Simulation summary

DFT-r2SCAN run on 3R-copper indium oxide, Ru at the In position (Ru_In), 1 of 7 replaced finished: total spin magnetic moment of the cell = 1 Bohr magnetons, largest on-site spin moment = 0.865 Bohr magnetons
r2SCAN+rVV10 run on Cs2MnF5 (P4/mmm), Cd at the Mn position (Cd_Mn), 1 of 4 replaced (remark: not the ground state) finished: total spin magnetic moment of the cell = 11 Bohr magnetons, largest on-site spin moment = 3.279 Bohr magnetons
vdW-DF2 run on 1T-hafnium disulphide (P-3m1), Si at the S position (Si_S), 1 of 18 replaced (remark: doubtful: the moment doesn't fit the electron count, so bands are partly filled on this k-mesh) finished: total spin magnetic moment of the cell = 0.501 Bohr magnetons, largest on-site spin moment = 0.090 Bohr magnetons
DFT-r2SCAN run on Cs2TlAs (P21/m), Hg at the Tl position (Hg_Tl), x_Hg = 12.5% (remark: doubtful) finished: total spin magnetic moment of the cell = 0.456 Bohr magnetons, largest on-site spin moment = 0.044 Bohr magnetons
AK13 run on tetragonal WO3 (P4/ncc), Pt substituting for W, 1 in 8 finished: total spin magnetic moment of the cell = 2 Bohr magnetons, largest on-site spin moment = 0.706 Bohr magnetons
DFT-PBEsol run on 6H-zinc sulphide, As at the Zn position (As_Zn) (site 2 of 3), 1 of 24 replaced (remark: doubtful: the cell isn't fully relaxed) finished: total spin magnetic moment of the cell = 0.778 Bohr magnetons, largest on-site spin moment = 0.282 Bohr magnetons
DFT-r2SCAN run on Ti3InN (Pm-3m), Fe substituting for In, 1 in 8 (remark: doubtful: the moment doesn't fit the electron count, so bands are partly filled on this k-mesh) finished: total spin magnetic moment of the cell = 4.842 Bohr magnetons, largest on-site spin moment = 2.780 Bohr magnetons
r2SCAN+D3(BJ) run on demicheleite-(I) (bismuth sulfide iodide) (Pnma), neutral Bi vacancy (V_Bi), periodic cell with 24 atoms finished: total spin magnetic moment of the cell = 0.999 Bohr magnetons, largest on-site spin moment = 0.178 Bohr magnetons
DFT-PBEsol run on NbCo4Cu (F-43m), Zn at the Co position (Zn_Co), 1 of 16 replaced (remark: doubtful) finished: total spin magnetic moment of the cell = 8.386 Bohr magnetons
DFT-PBEsol run on TlPbBr3 (Cmcm), S at the Br position (S_Br) (2-fold site), 1 of 18 replaced finished: total spin magnetic moment of the cell = 1 Bohr magnetons, largest on-site spin moment = 0.263 Bohr magnetons
DFT-HSE06 run on Na2Fe2OSe2 (I4/mmm), neutral Na vacancy (V_Na), periodic cell with 35 atoms finished: total spin magnetic moment of the cell = 39.02 Bohr magnetons, largest on-site spin moment = 3.557 Bohr magnetons
PBEsol+SOC run on MgSc2MnO6 (R-3), Cu substituting for Mg, 1 in 4 finished: total spin magnetic moment of the cell = 12.99 Bohr magnetons, largest on-site spin moment = 2.695 Bohr magnetons, maximum absolute local orbital moment = 0.072 Bohr magnetons
DFT-HSE06 run on Na4HF3 (Pm-3m), Ca at the Na position (Ca_Na) (next to 4 F and 2 H), 1 of 16 replaced (remark: doubtful) finished: total spin magnetic moment of the cell = 0.250 Bohr magnetons, largest on-site spin moment = 0.015 Bohr magnetons
r2SCAN+D4 run on In7GaAs5Sb3 (R3m), neutral As self-interstitial (As_i), periodic cell with 48 atoms (remark: doubtful) finished: total spin magnetic moment of the cell = 0.108 Bohr magnetons, largest on-site spin moment = 0.034 Bohr magnetons
rev-vdW-DF2 run on Sr2SnO4 (Cmce), Ir substituting for Sn, 1 in 4 finished: total spin magnetic moment of the cell = 1 Bohr magnetons, largest on-site spin moment = 0.603 Bohr magnetons
PBE0 run on V3GaO8 (Cm), Ti at the vanadium position (Ti_V) (site 1 of 3), x_Ti = 16.7% finished: total spin magnetic moment of the cell = 3 Bohr magnetons, largest on-site spin moment = 1.023 Bohr magnetons
DFT-HSE06 run on Co3AuN (Pm-3m), neutral Au vacancy (V_Au), periodic cell with 35 atoms (remark: doubtful: the cells may be in different spin or electronic states, so their differences needn't come from the stated change) finished: total spin magnetic moment of the cell = 37.16 Bohr magnetons, largest on-site spin moment = 1.852 Bohr magnetons
DFT-r2SCAN run on SrPb3Ti4O12 (Amm2), Sb at the Pb position (Sb_Pb) (site 1 of 3), 1 of 6 replaced (remark: doubtful: the moment doesn't fit the electron count, so bands are partly filled on this k-mesh) finished: total spin magnetic moment of the cell = 0.778 Bohr magnetons, largest on-site spin moment = 0.148 Bohr magnetons
r2SCAN+rVV10 run on CrIr3 (Pm-3m), Si at the Cr position (Si_Cr), 1 of 8 replaced (remark: doubtful) finished: total spin magnetic moment of the cell = 9.066 Bohr magnetons
r2SCAN+D3(BJ) run on NaHf2VF11 (C2/m), neutral F vacancy (Vac_F) (site 1 of 5), periodic cell with 30 atoms finished: total spin magnetic moment of the cell = 7 Bohr magnetons, largest on-site spin moment = 2.414 Bohr magnetons
r2SCAN+D3(BJ) run on Rb2SnSb2 (C2/c), Te substituting for Sb, 1 in 12 finished: total spin magnetic moment of the cell = 1 Bohr magnetons, largest on-site spin moment = 0.094 Bohr magnetons
DFT-PBEsol run on Rb2SeBr4 (I4/mmm), S at the Br position (S_Br), 1 of 16 replaced finished: total spin magnetic moment of the cell = 1 Bohr magnetons, largest on-site spin moment = 0.260 Bohr magnetons
optB88-vdW run on CNAS (Ca3Al3Si2NbO14), Co at the Al position (Co_Al), 1 of 6 replaced finished: total spin magnetic moment of the cell = 4 Bohr magnetons, largest on-site spin moment = 2.858 Bohr magnetons
DFT-r2SCAN run on strontium dialuminate (SrAl4O7) (C2/c), Se at the Al position (Se_Al) (site 1 of 2), 1 of 8 replaced finished: total spin magnetic moment of the cell = 1 Bohr magnetons